DFT results

Within HSE06+rVV10 on r2SCAN+rVV10 geometries, one Ga atom on free-standing graphene with a six-atom hole (one ring) whose 6 rim atoms each carry one F (remark: the same calculation in r2SCAN+rVV10 missed its lab check) is found to have a saddle-point energy for permeation relative to the free atom of -0.30 eV and an energy at the through-sheet saddle point with respect to an adatom on the defect-free sheet of 0.70 eV.
Y on Al's site at the threading screw (c-type) dislocation in AlN (space group P63mc) (Burgers vector [0001], line along [0001], lowest core structure found, one defect per 10.0 Å of line) was studied in HSE06 on r2SCAN geometries (remark: not checked against measurements), where its lowest-formation-energy charge state in the dislocation core, EF at midgap equals 0.00 e, its equilibrium charge state q in the bulk for EF = E_VBM + Eg/2 equals 0.00 e, its charge transition level ε(0/-1) at the dislocation core, relative to the bulk VBM equals 3.48 eV and its charge transition level ε(-1/-2) at the dislocation core, relative to the bulk VBM equals 3.87 eV.
Ti on Ta's site in amorphous Ta40W35Si25 (mean over sites) was studied in RPBE on r2SCAN geometries (remark: not checked against measurements; a learned potential made the glass; only 2 sites gave a value), where its E_sub (vs. bulk Ti and bulk Ta) equals -0.42 eV.
InAlP2 (P-4m2) with Zn on 6.25% of the Al sites (6.8×10²⁰ cm⁻³) (ordered alloy, periodic array of neutral dopants, at the undoped r2SCAN lattice, no spin-orbit coupling) was studied in DFT-r2SCAN (remark: the same calculation in HSE06 missed its lab check), where its theoretical band gap change of the undoped host at the same hole concentration in a jellium background equals 0.028 eV, its hole optical effective mass (undoped host, same hole concentration, jellium background) equals 0.666 m₀ and its unscreened plasma energy of the pristine host with as many holes and a uniform compensating background charge equals 1.19 eV.
A W atom (bonded to 1 H at 1.90 Å, 1 O at 2.30 Å and 7 W at 2.63 to 3.12 Å; bonded to the added H; in the electrode's outer plane) at interstitial H (1.3 Å outside the electrode's outer plane) in a stack of metal-insulator-metal stack (monoclinic HfO₂(010), W(110) electrodes, O excess of 5.6 atoms/nm²) was studied in r2SCAN ΔSCF (remark: atoms' shifts narrowly missed their lab check; one small model of the interface), where its W 4f7/2 CEBE (zero at EF, scale calibrated to one measured line) equals 31.12 eV and its shift in the tungsten 4f binding energy from its average in the interior of the electrode in the structure without the defect equals 0.03 eV.
The complex formed by tungsten incorporated on the indium sublattice and nitrogen incorporated on the oxygen sublattice (W_In–N_O) in monoclinic IGZO (space group P2/m) (Ga and Zn ordered in rows, charge +1, spin 1/2, on the In site with 6 O at a mean 2.19 Å and the O site with 1 Ga and 3 In at a mean 2.15 Å, about Cs symmetry, nucleus: Zn with 4 O at 1.96 to 2.02 Å, 3.64 Å from the atom with the most spin, mean of 2 alike) was studied in DD-PBE0 on HSE06 geometries (remark: sensitive to the k-mesh), where its zinc-67 nuclear quadrupole coupling constant (NQCC) equals 5.76 MHz and its site spin magnetisation (Voronoi-cell integration) equals 0.001 electrons.
Within r2SCAN+rVV10, GaN, layered hexagonal, buckling suppressed by constraint, cation-site dopants Li (12.5%) and Hf (25%) (stress-free, one quasi-random Ga30Hf12Li6N48 cell) is found to have an effective coordination number of nitrogen of 4.0 and an average bond distance of N to its bonded neighbors of 2.024 Å.
Tungsten incorporated on the hafnium sublattice (W_Hf) in polar orthorhombic hafnium dioxide (space group Pca2₁) (charge -3, spin 1/2, about C1 symmetry, nucleus: Hf with 8 O at 2.03 to 2.86 Å, 3.7 Å from the atom with the most spin) was studied in r2SCAN on HSE06 geometries (remark: the electron may be partly the host's own), where its site spin magnetisation (Voronoi-cell integration) equals 0.006 electrons.
Within LAK on r2SCAN geometries, a Zn atom (bonded to 3 O and 1 H; to 4 O without the defect; 1.73 Å from the defect) at an O vacancy holding two H (charge 0; as two H on metals; the missing O was bonded to 1 In, 1 Ga and 2 Zn; nearest metals Zn at 1.9 Å, Zn at 2.0 Å, In at 2.2 Å, Ga at 2.3 Å and Ga at 3.6 Å) in amorphous indium gallium zinc oxide with an atomic ratio of In:Ga:Zn = 1:4:1 (remark: such values missed their lab check; a learned potential made the glass; includes a lasting rearrangement of the glass) is found to have a ⁶⁷Zn quadrupole coupling constant (C_Q) of -19.0 MHz.
Within LAK ΔSCF on r2SCAN geometries, an O atom (neighbours Ga at 1.93 Å (which has 5 O), In at 2.05 Å (5 O), In at 2.15 Å (5 O); 2.51 Å from the defect) at an O vacancy with one H 2.5 Å away (charge -1; as H on metal; the missing O was bonded to 2 In, 1 Ga and 1 Zn; the metals nearest to the vacant site are In at 1.6 Å, Ga at 1.7 Å, Zn at 2.3 Å, In at 2.6 Å and In at 3.5 Å) in amorphous indium gallium zinc oxide with an atomic ratio of In:Ga:Zn = 2:3:1 (remark: not checked against measurements; a learned potential made the glass; metals trap two of the electrons, and in HSE06 such forms are almost never as stable as charge +1; without the cell's charged background, about 0.2 eV higher per unit of positive charge) is found to have an O 1s binding energy relative to the average for oxygen in the defect-free film of -0.89 eV.
An O atom (bonded to 1 In, 1 Ga and 2 Zn; 3.45 Å from the defect) at an O vacancy with one H 2.3 Å away (charge -1; as H on metal; the missing O was bonded to 3 In and 1 Ga; the metals nearest to the vacant site are Ga at 1.8 Å, In at 2.1 Å, In at 2.3 Å, In at 2.7 Å and Zn at 3.0 Å) in amorphous indium gallium zinc oxide with an atomic ratio of In:Ga:Zn = 3:1:2 was studied in HSE06 on r2SCAN geometries (remark: such values missed their lab check; a learned potential made the glass; the structure isn't a minimum in HSE06; it may ionize in a larger cell; metals trap two of the electrons, and in HSE06 such forms are almost never as stable as charge +1), where its ¹⁷O quadrupolar coupling constant C_Q equals -2.45 MHz.
Within HISS, a V_O carrying 2 extra F atoms near the Si₄O₅N₂/Si(001) heterointerface (0.6 Å into the Si from interface 2) (remark: one site in one model; a nearby site is lower; a lower state of another sort isn't counted; not checked against measurements) is found to have an Eb relative to 2 free F atoms (positive if bound), at fixed charge q = 0 of 9.14 eV, a binding energy vs. 2 free F atoms (bound if > 0), Fermi energy at the valence-band maximum of Si of 9.14 eV, a dissociation energy into 2 free F atoms, Fermi level at midgap of Si of 9.14 eV and an Eb relative to 2 isolated F atoms (Eb > 0 if bound), EF at the conduction band minimum of Si of 9.14 eV.
Within DFT-r2SCAN, a freestanding [111]-oriented nanowire, 1.32 nm in diameter, of cubic cobalt monosilicide (space group P2₁3) (98 atoms per repeat, as Co49Si49) (remark: this method missed its lab check on elements' work functions; magnetic here, unlike the bulk, perhaps spuriously) is found to have an electron work function of 4.54 eV.
Within DFT-r2SCAN, interstitial O near the interface of amorphous SiO2 on amorphous InGaZnO4 (model 2) (6.3 Å into the amorphous InGaZnO4 from interface 2, bonded to 1 Ga + 1 In + 1 Zn at charge +2, bonded to 1 Ga + 1 In + 1 Zn at charge -2) (remark: one site in one model; one charge is only metastable; the glass itself may hold the carrier; the same calculation in HSE06 missed its lab check) is found to have a thermodynamic charge-state transition energy (+2/+1) measured from the valence band top of amorphous InGaZnO₄ of -0.17 eV.
Within r2SCAN+rVV10, one P atom on a free-standing h-BN monolayer with a single-hexagon pore (six atoms removed), each of the 6 pore-edge atoms saturated by one H (where it lands) is found to have a total spin moment Ms of 1 μB.
A recoiling Ga atom in GaN (space group P63mc) (wurtzite structure, bonded to 4 N, 192-atom cell at 0 K, kicked along [0.78 0.11 -0.89 -1], 52° from pointing at a bonded neighbour, on a line that passes 1.1 Å from the Ga atom 4.4 Å ahead, one trajectory after a recoil of 29.7 eV) was studied in DFT-r2SCAN (remark: not checked against measurements), where its trajectory maximum of E_pot − E_pot(perfect crystal) equals 23.37 eV.